Relaxed structures from a DFT study of N on O's site next to Na on Mg's site in MgO (Fm-3m)

They can include metastable forms, forms that only their symmetry keeps from distorting, and reference structures, such as a clean host or a free molecule. Many lattices were held, and may come from another functional. Learned potentials proposed many of the starting structures, and made any amorphous part.

A supercell with the defect (79 Mg, 1 N, 1 Na and 79 O atoms, charge +3, net moment 1 μB), relaxed in HSE06:
160
Lattice="4.2038 8.4076 -8.4076 8.4076 8.4076 4.2038 8.4076 -8.4076 4.2038" pbc="T T T"
O 6.291 6.351 -6.359
Mg 4.204 6.313 -6.309
Mg 8.378 6.319 -6.315
Mg 8.396 10.504 -6.301
Mg 6.272 8.403 -6.082
O 8.389 2.121 -4.205
Mg 10.49 2.101 -4.191
O 2.1 4.171 -4.163
Mg 4.193 4.202 -4.196
O 6.29 4.206 -4.194
Mg 8.395 4.21 -4.204
O 10.484 4.224 -4.224
Mg 12.572 4.285 -4.186
O 4.209 6.289 -4.181
Mg 6.292 6.289 -4.169
O 8.382 6.315 -4.219
Mg 10.487 6.315 -4.221
Mg 8.407 8.409 -4.188
O 10.488 8.407 -4.228
O 8.392 10.505 -4.218
Mg 10.498 10.507 -4.223
O 10.504 12.607 -4.222
Mg 12.59 12.554 -4.198
Na 12.545 0.003 -4.11
O 6.317 8.403 -4.131
Mg 10.523 8.397 -2.164
O 8.41 -0.004 -2.102
Mg 10.516 0 -2.112
Mg 4.299 2.096 -2.094
O 6.312 2.1 -2.088
Mg 8.416 2.097 -2.107
O 10.513 2.097 -2.112
Mg 12.585 2.101 -2.083
O 14.694 2.068 -2.105
O 4.16 4.165 -2.083
Mg 6.313 4.209 -2.091
O 8.405 4.213 -2.093
Mg 10.505 4.181 -2.131
O 12.614 4.225 -2.087
Mg 14.702 4.26 -2.057
O 6.313 6.301 -2.071
Mg 8.399 6.299 -2.124
O 10.5 6.293 -2.133
Mg 12.61 6.312 -2.117
O 14.701 6.316 -2.092
Mg 16.8 6.302 -2.096
O 8.417 8.409 -2.114
O 12.616 8.409 -2.128
Mg 14.717 8.411 -2.121
O 16.768 8.407 -2.115
Mg 8.404 10.524 -2.131
O 10.505 10.51 -2.132
Mg 12.612 10.51 -2.127
O 14.694 10.503 -2.087
Mg 16.782 10.521 -2.095
Mg 10.516 12.623 -2.125
O 12.608 12.598 -2.091
Mg 14.696 12.579 -2.081
O 16.789 12.626 -2.113
O 12.653 0.004 -1.983
O 1.97 1.959 -2.038
Mg 10.499 6.188 -0.122
Mg 8.434 8.432 -0.113
O 10.534 8.399 -0.104
Mg 12.703 8.419 -0.106
Mg 10.499 10.515 -0.123
Mg 6.345 -2.109 0.001
O 8.423 -2.099 -0.008
Mg 10.522 -2.077 -0.013
Mg 4.376 -0.003 -0.003
O 6.34 0.001 -0.004
Mg 8.431 0.001 -0.008
O 10.511 0.001 0.002
Mg 12.593 0 0.045
O 4.091 2.043 -0.029
Mg 6.347 2.108 0.005
O 8.413 2.095 -0.009
Mg 10.513 2.083 -0.007
O 12.619 2.109 0.017
Mg 14.704 2.116 0.036
Mg 4.213 4.239 0.002
O 6.298 4.198 0.007
Mg 8.407 4.167 -0.009
O 10.509 4.178 -0.014
Mg 12.614 4.184 0
O 14.712 4.205 0.006
Mg 16.821 4.207 -0.005
Mg 6.325 6.317 0.021
O 12.583 6.326 0.03
Mg 14.727 6.303 0.004
O 16.811 6.293 -0.011
Mg 18.929 6.32 -0.005
O 14.718 8.409 0.001
Mg 16.792 8.409 0.01
O 18.809 8.416 -0.032
O 12.572 10.488 0.039
Mg 14.726 10.518 0.002
O 8.443 6.347 0.056
Mg 2.054 2.34 0.156
Mg 10.871 7.988 1.698
O 4.123 0.005 2.04
Mg 6.248 -4.146 2.104
O 8.413 -4.137 2.088
Mg 10.502 -4.035 2.103
O 6.277 -2.079 2.081
Mg 8.398 -2.059 2.093
O 10.518 -2.056 2.103
Mg 12.626 -2.082 2.117
Mg 6.32 0.004 2.106
O 8.401 0.004 2.096
Mg 10.509 0.009 2.102
O 12.63 0.001 2.126
Mg 14.717 0 2.119
O 6.276 2.087 2.079
Mg 8.41 2.078 2.095
O 10.517 2.08 2.097
Mg 12.618 2.087 2.109
O 14.728 2.099 2.121
O 8.405 4.146 2.085
Mg 10.523 4.118 2.083
Mg 6.292 4.181 2.102
O 12.627 4.178 2.114
Mg 14.738 4.185 2.106
O 16.829 4.201 2.102
Mg 8.419 6.139 2.128
O 10.514 6.203 2.127
Mg 12.711 6.194 2.118
O 6.362 6.349 2.108
O 14.731 6.292 2.111
Mg 16.836 6.307 2.089
O 18.937 6.305 2.092
O 12.669 8.393 2.118
Mg 14.766 8.394 2.09
O 8.861 8.712 2.173
N 9.912 9.267 2.836
O 8.406 -6.142 4.196
O 10.512 -4.133 4.19
O 8.395 -2.079 4.196
Mg 10.508 -2.058 4.214
O 12.628 -2.089 4.216
Mg 8.407 0.004 4.188
O 10.506 0.003 4.201
Mg 12.598 0.003 4.201
O 8.394 2.085 4.195
Mg 10.506 2.072 4.202
O 12.621 2.084 4.214
Mg 14.703 2.101 4.196
O 16.829 2.11 4.225
O 10.52 4.119 4.207
Mg 12.619 4.153 4.21
O 14.709 4.211 4.216
Mg 16.823 4.235 4.18
Mg 10.491 6.069 4.211
O 8.466 6.212 4.169
O 12.542 6.356 4.181
O 14.781 0.009 4.272
O 12.598 -4.209 6.289
Mg 14.543 0.008 6.338
O 14.689 2.096 6.308
Mg 16.634 2.323 6.29
